Simulation summary

According to PBEsol, tetragonal Br8NiPtTl4 (I4/mmm) has a ΔE_mix vs. P4/mmm Tl2PtBr4 and P4/mmm Tl2NiBr4 of -0.651 meV/atom.